r2SCAN gives a Ga atom (bonded to 4 O; 3.61 Å from the defect) at interstitial H (charge -1; as a hydroxyl; nearest metals Zn at 2.5 Å, Ga at 2.5 Å, Ga at 2.5 Å, Ga at 2.6 Å and Ga at 2.8 Å) in amorphous gallium zinc oxide with an atomic Ga:Zn ratio of 5:1 (remark: such values missed their lab check; a learned potential made the glass; metals trap two of the electrons; includes a lasting rearrangement of the glass) a ⁷¹Ga QCC (C_Q) of -9.7 MHz and an electric-field-gradient (EFG) asymmetry η of 0.82.